Computed values

| crystal | symmetry | system | theory | remark | result |
|---|---|---|---|---|---|
| the reaction Al(MeCp)Cl* → AlCl* + (MeCp)* on Al-terminated D023-ZrAl3(110) | - | - | optB88-vdW//rev-vdW-DF2 | the same calculation in rev-vdW-DF2 missed its lab check | activation barrier relative to the adsorbed reactant 0.44 eV |
| the reaction MoCl4* → MoCl3* + Cl* on Mo(321) precovered with 10.8 O per nm² | - | 1.11 nm² cell | harmonic transition-state theory on optB88-vdW//rev-vdW-DF2 | the same calculation in rev-vdW-DF2 missed its lab check on clean surfaces' barriers; the layer rearranges into a higher form than its reference, and a lower one may exist; it may split as it lands; may be too fast, as any rise to the separated fragments isn't counted | log10(k_f/s⁻¹) at 200 °C 9.0; log10(k_f/s⁻¹) at 300 °C 9.7; log10(k_f/s⁻¹) at 400 °C 10.2 |
| Al(C₂H₅)I on η2-CuAl(001) with mixed Al/Cu termination (cell axes ordered b < c < a) | - | - | optB88-vdW//rev-vdW-DF2 | the same calculation in rev-vdW-DF2 missed its lab check | E_f (vs. Al(s), CH₄(g), HI(g), H₂(g)) -1.11 eV |
| NiSi | Pnma | randomly placed F atoms on Si sites, 6.2 per 100 lattice sites, or 12% of the Si sites | PBEsol | many defects may have changed form on relaxing; a cell changed shape, which a film might not allow | shortest F–F distance 2.50 Å; d_min(F–Si) 2.43 Å; d_min(F–Ni) 1.91 Å; shortest Si–Si distance 2.48 Å; d_min(Si–Ni) 2.15 Å; shortest Ni–Ni distance 2.46 Å |
| (111)-oriented bixbyite-phase Y₂O₃ with HBr adsorbed on its previously bare surface at an areal density of 3.1 nm⁻² | - | removal of one surface atom as H2O(g), A = 1.94 nm² per surface cell | rev-vdW-DF2//r2SCAN+rVV10 | not checked against measurements; a rebuilt layer, which a real surface needn't reach; an upper bound | minimum removal energy over the sites sampled, any ligands coming from the surface 1.74 eV |
| a 5-layer stack of MoSe2 in AbA BcB CaC BcB CaC stacking | - | sites lettered from the bottom, anions in capitals | rev-vdW-DF2 with spin-orbit coupling | not checked against measurements | computed energy band gap 0.88 eV |
| Ga-Zn-O in the amorphous phase (Ga:Zn at. ratio 5:1) | - | O atom (of a hydroxyl; neighbours Ga at 2.01 Å (which has 4 O), Ga at 2.01 Å (3 O); H at 0.970 Å; 0.97 Å from the defect) at interstitial H (charge -1; as a hydroxyl; nearest metals Ga at 2.4 Å, Ga at 2.5 Å, Ga at 2.6 Å, Ga at 3.1 Å and Ga at 3.2 Å) | HSE06 ΔSCF on r2SCAN geometries | a learned potential made the glass; metals trap two of the electrons; includes a lasting rearrangement of the glass; without the cell's charged background, about 0.2 eV higher per unit of positive charge | O 1s chemical shift in binding energy, referenced to the average of all O sites in the defect-free film 1.39 eV |
| 5-fold site on the ScF₃(100) surface | - | reaction Sc* + 3 F* + 3 C2H6(g) → Sc vacancy + Sc(C2H5)3(g) + 3 HF(g) at a top Sc atom (originally bonded to 5 F), A = 1.62 nm² per surface cell | r2SCAN+rVV10 | this method missed its lab check on which materials etch; includes a rearrangement of the surface; the vacancy's form may be peculiar to r2SCAN+rVV10 | overall reaction energy per atom removed 13.40 eV |
| the aqueous cleavage of the Si-Ge bond of SiF3-Ge(GeH3)3 (a cluster model of SiGe) by F⁻ | - | 3 further explicit waters, etchant at 1 mol/L, associative path | ωB97M-V/SMD//B3LYP-D4 | this method missed its lab check; rough, as its top isn't a saddle; ωB97M-V's barriers for Ge and SiGe are far above those from measured etch rates | gas-phase electronic contribution to the activation free energy at 25 °C -67.8 kJ/mol; continuum solvation correction ΔΔG_solv to the free-energy barrier at 25 °C 35.5 kJ/mol; zero-point energy contribution to the Gibbs free energy of activation at 25 °C 6.4 kJ/mol; thermal enthalpy contribution to the Gibbs free energy of activation at 25 °C 0.1 kJ/mol; activation entropy term −TΔS‡ at 25 °C 57.0 kJ/mol |
| gaseous AsMe2Ph | - | name: dimethyl(phenyl)arsine | G0W0@ωB97X-D3(BJ)//ωB97X-D3(BJ) | - | binding energy of occupied level 1 counted down from the HOMO, degenerate levels counted once 8.8 eV; binding energy of occupied level 2 counted down from the HOMO, degenerate levels counted once 9.1 eV; binding energy of occupied level 3 counted down from the HOMO, degenerate levels counted once 10.8 eV; binding energy of occupied level 4 counted down from the HOMO, degenerate levels counted once 11.2 eV; binding energy of occupied level 5 counted down from the HOMO, degenerate levels counted once 12.2 eV; binding energy of occupied level 6 counted down from the HOMO, degenerate levels counted once 12.7 eV |
| β-Si3N4(0001) with 6.0 NH2 and 6.0 NH per nm² | - | band of the C-C stretch of CH3 bonded to C (mixed with the Si-N stretch of NH bonded to Hf and Si; N-C stretch of CH2 bonded to C and N; the lower in wavenumber of 2 such; one mode per cell) at the reacting site before the step N-Hf(NH2)(NEtMe)2* + NH3 → N-Hf(NH2)2(NEtMe)* + HNEtMe (earlier: Hf(NEtMe)4 binds at N-H and loses NEtMe as HNEtMe, then NH3 replaces the grafted group's NEtMe with NH2, releasing HNEtMe), 1.5 nm² cell | rev-vdW-DF2 | - | average length of the bonds undergoing the stretching vibration 1.535 Å |
| Ga-Zn-O in the amorphous phase (Ga:Zn at. ratio 1:1) | - | O atom (neighbours Ga at 1.82 Å (which has 4 O), Ga at 1.86 Å (4 O), Zn at 1.93 Å (3 O); 2.8 Å from the defect) at an O vacancy holding one H (charge +1; as H on metal; the missing O was bonded to 2 Ga and 1 Zn; nearest metals Ga at 1.8 Å, Zn at 2.0 Å, Ga at 3.1 Å, Ga at 3.5 Å and Zn at 3.6 Å) | HSE06 on r2SCAN geometries | such values missed their lab check; a learned potential made the glass | ¹⁷O QCC (C_Q) 5.67 MHz; quadrupolar asymmetry 0.23 |
| the reaction Hf(N(CH3)2)4* → Hf(CH3NCH2)(N(CH3)2)3* + H* on Si-terminated HfSi(210) (axes b < c < a) | - | - | harmonic transition-state theory on RPBE//rev-vdW-DF2 | the reactant is unbound in this method, so this means little | log10(k_f/s⁻¹) at 200 °C 4.7; log10(k_f/s⁻¹) at 300 °C 6.1; log10(k_f/s⁻¹) at 400 °C 7.2 |
| an O vacancy near the interface of amorphous Al2O3 on monolayer MoS2 | - | 3.8 Å into the amorphous Al2O3 from interface 2, at a site bonded to 3 Al | r2SCAN+rVV10 | one site in one model; shallow levels aren't counted; a nearby site is lower; a lower state of another sort isn't counted; a lower structure may be missing | stable charge q (E_F at the ML MoS₂ VBM) 2 e; net charge of the most stable defect state when the Fermi level is aligned with the CBM of the MoS₂ monolayer 1 e |
| conversion of adsorbed Mo(NH₃)Br₃ to adsorbed Mo(HBr)(NH₂)Br₂ on Mo/N-terminated β-Mo₂N(001) | - | - | optB88-vdW//rev-vdW-DF2 | the same calculation in rev-vdW-DF2 missed its lab check; the barrier may be too low, as DFT didn't follow the whole path; the barrier may be far too high, as the path may not begin at the reactant's lowest pose | activation barrier relative to the adsorbed reactant 2.10 eV |
| HfO₂ (monoclinic, (001) orientation) on SiO₂ (amorphous) | - | Hf atom (bonded to 6 O at 2.02 to 2.24 Å; 2.1 Å from the defect's centre; 4.0 Å into the monoclinic HfO2 from the interface) at an O vacancy (charge -1; spin moment 1 μB; 2.5 Å into the monoclinic HfO2 from the interface) in a stack | PBEsol ΔSCF on HSE06 geometries | atoms' shifts narrowly missed their lab check; one small model of the interface; the frozen core made Hf's shifts 21% too large in test molecules | frozen-orbital (initial-state) contribution to the Hf 4f BE shift relative to the mean line of the defect-free monoclinic HfO₂ interior -0.77 eV |